First-principles data

formula  case  theory  remark  result
gas-phase protolysis CoCp(CO)2 + HI → CoI(CO)2 + CpH  -  PW6B95-D3(BJ)//ωB97X-D3(BJ)  the same calculation in ωB97M-V missed its lab check on activation energies  activation enthalpy at 298 K (from separated reactants, triplet path) 54.0 kJ/mol
gas-phase reaction Mo(N(CH3)2)4 → Mo(CH3NCH2)(N(CH3)2)2 + HN(CH3)2  -  ωB97M-V//PBE0-D3(BJ)  this method missed its lab check on main-group barriers; the products need a change of spin  activation enthalpy at 298 K (one step) 174.5 kJ/mol
the gas-phase reaction POCl3 + HF → POFCl2 + HCl  -  PBE0-D3(BJ)  not checked against measurements; the barrier from the reactants' complex may be much higher  activation enthalpy at 298 K (one step, from separated reactants) 187.5 kJ/mol; activation entropy at 298 K and 1 bar (one step, from separated reactants) -129 J/(mol K)
gas-phase reaction ZrCl3(NiPr2) → ZrHCl3 + iPrN=CMe2  -  PBE0-D3(BJ)  not checked against measurements; the saddle lies below the separated products  activation enthalpy at 298 K (one step) 170.3 kJ/mol; activation entropy at 298 K and 1 bar (one step) -2 J/(mol K)
gas-phase reaction SnCl4 + N2H4 → Sn(NH2NH)Cl3 + HCl  -  r2SCAN-D4//ωB97X-D3(BJ)  the same calculation in ωB97M-V missed its lab check on activation energies; the saddle lies below the separated products  activation enthalpy at 298 K (from separated reactants, singlet path) 32.7 kJ/mol
gas-phase reaction SiH3(NsBu2) + HF → SiH3F + HNsBu2  -  r2SCAN-D4//PBE0-D3(BJ)  not checked against measurements; the barrier from the reactants' complex may be much higher  activation enthalpy at 298 K (one step, from separated reactants) -6.0 kJ/mol
gas-phase reaction Zr(iPr)4 → ZrH(iPr)3 + propene  -  ωB97M-V  not checked against measurements; the saddle lies below the separated products  activation enthalpy at 298 K (one step) 97.2 kJ/mol; Gibbs energy of activation at 298 K and 1 bar (one step) 110 kJ/mol; Gibbs energy of activation at 500 K and 1 bar (one step) 115 kJ/mol; Gibbs energy of activation at 700 K and 1 bar (one step) 119 kJ/mol; activation entropy at 298 K and 1 bar (one step) -42 J/(mol K)
gas-phase reaction AlCl2(NHiPr) → AlCl2(NH2) + propene  -  PBE0-D3(BJ)  not checked against measurements  activation enthalpy at 298 K (one step) 303.7 kJ/mol; activation entropy at 298 K and 1 bar (one step) 1 J/(mol K)
the gas-phase reaction InH2(NMe2) → InH + HNMe2  -  CCSD(T)//PBE0-D3(BJ)  not checked against measurements  activation enthalpy at 298 K (one step) 189.9 kJ/mol
the gas-phase abstraction Ti(N(CH3)2)4 + H → Ti(CH3NCH2)(N(CH3)2)3 + H2  -  PW6B95-D3(BJ)//ωB97X-D3(BJ)  the same calculation in ωB97M-V missed its lab check on activation energies  activation enthalpy at 298 K (from separated reactants, doublet path) -1.6 kJ/mol
the gas-phase reaction Si(CH3)3(OCH3) + cyclo[CH2SiH2CH2SiH2] → Si(CH3)3(CH2SiH2CH2SiH2OCH3)  second reactant: a molecular model of a carbosilane ring of two Si; surface modeled: a low-k organosilicate  PW6B95-D3(BJ)//ωB97X-D3(BJ)  not checked against measurements  activation enthalpy at 298 K (from separated reactants, singlet path) 153.4 kJ/mol
bimolecular oxidative-addition reaction between Co(CO)3(g) and HCl(g) producing CoHCl(CO)3(g)  -  PBE0-D3(BJ)//ωB97X-D3(BJ)  the same calculation in ωB97M-V missed its lab check on activation energies  activation enthalpy at 298 K (from separated reactants, doublet path) -9.9 kJ/mol